First-principles data

- (100) CdS4SeZn4 surface in I-4m2, no. 119, 5.8 Å thick film: HSE06 ionization potential 6.4 eV
- CGaTa2 in R3m, no. 160, substitutional Zn on the Ga site (Zn_Ga), doped with 14.3% zinc: optPBE-vdW electronic density of states near the Fermi level (within about 0.4 eV) 0.332 states/eV per atom
- K3Ag2F7 in Ccce, neutral Ag vacancy, 24-atom cell, from the pure elements: HSE06 (remark: doubtful: it includes the strain energy of another functional's geometry) formation energy 1.6 eV
- D011 Al3Ni, substitutional Ga on the Ni site (Ga_Ni), sublattice concentration 1/8: PBEsol substitution energy 2.2 eV
- GaPtSc in P-6m2, no. 187, neutral Ga vacancy (V_Ga), supercell size: 36 atoms, reference: pure elements: PBEsol (remark: doubtful) formation energy 2.3 eV
- BiCo2MgO6 in R3, no. 146, neutral Co vacancy (V_Co) (site 1 of 2), cell size N_atoms = 40: PBEsol+DMFT largest lasting magnetic moment of any d shell in the paramagnetic regime 0.389 Bohr magnetons, largest unscreened (instantaneous) d-shell local moment 1.285 Bohr magnetons
- PtTeCl2 in P-1, sheet, 4 layers: rVV10 effective mass of electrons 0.71 m0
- Sr2FeNbO6 in P21/c, neutral Sr-on-Nb antisite, 40-atom cell: r2SCAN (remark: not the ground state; doubtful: the run may have ended in a false, metastable or unconverged electronic or spin state) total magnetization of the cell 13 Bohr magnetons, largest atomic spin magnetic moment 3.282 Bohr magnetons
- MgSeTeZn in R3m, no. 160: r2SCAN cell parameter a 4.262 Å, cell length c 21.18 Å
- AlCuPtZr in F-43m, no. 216: EAM (force field) volume 17 Å³ per atom
- CoIr5 in P-62m, no. 189: PBEsol (remark: not the ground state) lowest ω_opt(Γ) (< 0 if imaginary) 127.1 cm⁻¹
- InNTi2 in R3m, no. 160, neutral H interstitial (H_i), supercell size: 28 atoms, reference: pure elements: SevenNet-l3i5 (machine-learned potential) formation energy -0.1 eV